Simulation summary

Compound; Space group; System; Method; Remark; Result; observed
LiScIrSb; F-43m, no. 216; -; r2SCAN; -; electron effective mass 1.61 m₀; -
Nb6Ru7; R-3m; (10-11) surface, 13.1 Å film; HSE06; -; calculated bandgap energy 0.00 eV; -
Ca3Cu7Zn2; R-3m; -; MACE-MPA-0 (machine-learned potential); -; "isotropic shear modulus μ (Hill approximation) 25.74 GPa; Young's modulus (Voigt–Reuss–Hill average) 68.10 GPa; elastic stiffness coefficient c11 93.47 GPa; elastic stiffness coefficient c12 47.32 GPa; elastic stiffness coefficient c13 45.18 GPa; elastic stiffness coefficient c33 117.6 GPa"; -
In5N2P2Sb; I-4m2, no. 119; neutral V_{N} center, 30-atom cell; r2SCAN; -; electronic density of states near the Fermi level (within about 0.4 eV) 0.185 states/eV per atom; -
Y4RuPt3; P4/mmm, no. 123; Hf_{Y} center (14-fold site), 1 in 16; r2SCAN+SOC; doubtful: it includes the strain energy of another functional's geometry; energy of substitution -0.17 eV; -
K2YO6I; Fm-3m, no. 225; -; PBEsol; -; cell volume per atom 13.9 Å^3/atom; -
PdIn2; Fddd, no. 70; -; MACE-MPA-0 (machine-learned potential); -; "isotropic shear modulus μ (Hill approximation) 26.43 GPa; Young's modulus (Voigt–Reuss–Hill average) 70.71 GPa; Hill-averaged Poisson ratio 0.338; longitudinal wave velocity of the polycrystalline aggregate 3.504 km/s; speed of sound (shear waves, polycrystal) 1.735 km/s; Debye temperature (elastic) 209.5 K"; -
Zn2SSe; Pmm2, no. 25; neutral Zn_{S} center (site 1 of 3), 24-atom cell; PBEsol+D3(BJ); -; "total spin moment per cell 0.000 Bohr magnetons; highest spin moment of any atom 0.000 Bohr magnetons"; -
UWC2; Pnma, no. 62; (001) surface plane, 16.5 Å film; LDA+SOC; doubtful: it includes the strain energy of another functional's geometry; surface energy σ 3.51 J/m2; -
Zn3V2O8; Cmce; Te substituting for Zn (site 1 of 2), 1 in 6; HSE06; -; "calculated energy of the lowest unoccupied state relative to the highest occupied state 1.408 eV; total spin moment per cell 2 Bohr magnetons; highest spin moment of any atom 0.945 Bohr magnetons"; -
γ-H4NBr; -; -; mBEEF; doubtful: it includes the strain energy of another functional's geometry; E_form -0.55 eV per atom; H4NBr (solid, Pm-3m): formation enthalpy -0.4678 eV/atom (298 K)
CaGe2P2; R-3m, no. 166; neutral Ge_{i} center, 35-atom cell; r2SCAN+SOC; -; electronic density of states near the Fermi level (within about 0.4 eV) 0.184 states/eV per atom; -
Pt2Pd7; P-31m; (11-20) surface, 7.1 Å film; HSE06; -; electron work function 5.17 eV; -
wurtzite-stannite Cu2HgSiS4; -; Sn_{Si} center, 1 in 4; evGW0@PBEsol; -; "calculated max. energy gap near EF 0.840 eV; calculated energy of the lowest unoccupied state relative to the highest occupied state 0.840 eV"; -
Pb3SnS4; R-3m, no. 166; (10-10) surface plane, 3.6 Å film; r2SCAN; -; electron affinity χ 3.67 eV; -
Mg4HfSnO8; F-43m, no. 216; Sb_{Sn} center, 1 in 4; PBEsol; -; "calculated max. energy gap near EF 1.959 eV; calculated energy of the lowest unoccupied state relative to the highest occupied state 0.000 eV"; -
Hf2NbC3; P-3m1, no. 164; -; vdW-DF-cx; -; electronic density of states near the Fermi level (within about 0.4 eV) 0.256 states/eV per atom; -
Mg4IrRhGe2; P-6m2, no. 187; Si_{Ge} center (next to 3 Ir), 1 in 8; HSE06; -; energy of substitution -0.42 eV; -
Co4PdNi; P3m1, no. 156; (11-20) surface plane, 5.1 Å film; PBEsol; doubtful; spin polarization around the Fermi energy -76.94 %; -
Na; Im-3m, no. 229; (111) surface plane, 9.6 Å film; r2SCAN; doubtful: the k-mesh, or the interpolation on it, may be too coarse; electron work function 2.48 eV; Na (Im-3m): work function 2.8 eV (approximate value)
MnRu2As; Fm-3m, no. 225; neutral V_{Ru} center, 32-atom cell; r2SCAN; -; "electronic density of states near the Fermi level (within about 0.4 eV) 0.487 states/eV per atom; spin polarization around the Fermi energy 81.38 %; total spin moment per cell 30.25 Bohr magnetons; highest spin moment of any atom 3.776 Bohr magnetons"; -
GeTe2; C2/c; (001) surface, 14.4 Å film; r2SCAN; -; electron affinity χ 4.90 eV; -
Mo2S3Te; P2/m, no. 10; -; SCAN+rVV10; -; electron effective mass 0.62 m₀; -
Ti3TaAl2N2; P3m1, no. 156; S_{N} center (next to 3 Ta and 3 Ti), 1 in 8; PBEsol; -; electronic density of states near the Fermi level (within about 0.4 eV) 0.467 states/eV per atom; -
hexagonal SrNiO3; -; -; HISS+SOC; -; cell volume per atom 11.7 Å^3/atom; -
Sc6Al2O; Fm-3m, no. 225; (111) surface plane, 20.2 Å film; HSE06; -; electron work function 3.88 eV; -
beta-CuCNS; P63mc, no. 186; Pd_{Cu} center, 1 in 8; PBEsol+DMFT; -; "largest persistent d-electron local moment in the paramagnet 0.029 Bohr magnetons; instantaneous d-shell moment (maximum over sites) 0.538 Bohr magnetons"; -
Ni6InAl; P4/mmm, no. 123; -; PBEsol; -; cell volume per atom 11.7 Å^3/atom; -
KMnCl3; P4/mbm, no. 127; -; HSE06; not the ground state; net spin moment 1.00 μB/atom; -
PdNiCu4; -; (110) film, about 9 Å thick; HLE17; -; calculated bandgap energy 0.00 eV; -
La3ZnO6; Cmc21; Al substituting for Zn, 1 in 4; HSE06; -; energy of substitution -6.68 eV; -
Pb4SnS5; I4/m, no. 87; (100) surface plane, 4.6 Å film; LDA; -; IP 4.57 eV; -